First-principles data

crystal & space group & case & theory & remark & result \\
\hline
WTaN(10$\bar{1}$0) slab & P31m, No. 157 & 13.5 Å thick & HSE06 & - & density of states within about 0.2 eV of the Fermi level 0.399 states/eV per atom \\
Pd$_{2}$IrLa$_{3}$Mg$_{3}$(10$\bar{1}$0) slab & P$\bar{6}$2m, No. 189 & 19.4 Å thick & PBEsol & - & density of states within about 0.2 eV of the Fermi level 0.740 states/eV per atom \\
MgHfZrZn & P4mm & (110) surface, 8.7 Å film & HISS+SOC & - & density of states within about 0.2 eV of the Fermi level 0.611 states/eV per atom \\
AgSc$_{6}$Te$_{2}$ & P$\bar{6}$2m, No. 189 & - & PBEsol & - & density of states within about 0.2 eV of the Fermi level 1.111 states/eV per atom; shear modulus (Hill average) 43.22 GPa; Young's modulus (Hill average) 109.5 GPa; elastic constant C11 136.5 GPa; elastic constant C12 61.42 GPa; elastic constant C13 50.14 GPa \\
YNiSn & P-62m & (10-10) surface, 12.5 Å film & PBEsol & - & density of states within about 0.2 eV of the Fermi level 0.650 states/eV per atom \\
ZnRhSc$_{2}$ & Fm$\bar{3}$m, No. 225 & - & WC & - & density of states within about 0.2 eV of the Fermi level 0.629 states/eV per atom; mean Fermi velocity 5.272 10⁵ m/s \\
Mn$_{2}$YPN(100) slab & Cmcm, No. 63 & 3.6 Å thick & LDA & doubtful & density of states within about 0.2 eV of the Fermi level 0.990 states/eV per atom \\
ZnAgTe$_{2}$ & - & (110)-oriented film, roughly 9 angstroms thick & PBEsol & - & density of states within about 0.2 eV of the Fermi level 0.630 states/eV per atom \\
MoSi$_{3}$C$_{4}$(010) slab & Cm, No. 8 & 7.7 Å thick & r2SCAN & - & density of states within about 0.2 eV of the Fermi level 0.294 states/eV per atom \\
NaCsSb(100) slab & I4/mmm, No. 139 & 8.2 Å thick & PBEsol & - & density of states within about 0.2 eV of the Fermi level 0.727 states/eV per atom \\
In$_{5}$TaTi$_{6}$(010) slab & Cmmm, No. 65 & 13.1 Å thick & r2SCAN & - & density of states within about 0.2 eV of the Fermi level 1.052 states/eV per atom \\
VGe$_{2}$(11$\bar{2}$0) slab & P6$_{2}$22, No. 180 & 8.7 Å thick & r2SCAN+D3(BJ)-ATM & doubtful & density of states within about 0.2 eV of the Fermi level 0.416 states/eV per atom \\
In$_{2}$Rh$_{3}$Mg(010) slab & Cmmm, No. 65 & 13.4 Å thick & PBEsol & - & density of states within about 0.2 eV of the Fermi level 0.456 states/eV per atom \\
Ir$_{4}$In$_{2}$EuGe$_{4}$(001) slab & I$\bar{4}$2m, No. 121 & 8.7 Å thick & r2SCAN & - & density of states within about 0.2 eV of the Fermi level 0.640 states/eV per atom; spin polarisation near the Fermi level 27.74 %; largest spin moment on one atom 6.830 μB \\
Al$_{4}$Ni(110) slab & I4/mmm, No. 139 & 5.9 Å thick & optB86b-vdW & doubtful & density of states within about 0.2 eV of the Fermi level 0.461 states/eV per atom \\
Th2Ge & - & (101) film, about 12 Å thick, with Sn for the outermost Ge & SG4 & - & density of states within about 0.2 eV of the Fermi level 1.099 states/eV per atom \\